Computed values

Compound & Space group & System & Functional & Remark & Hole mass (harmonic mean over directions) [m_e] \\
\hline
spinel Y2CdS4 & - & at a pressure of 1 GPa & r2SCAN+D3(BJ)-ATM & - & 0.559 \\
SnSiO4 & C2 & - & GGA-PBEsol & doubtful & 1.912 \\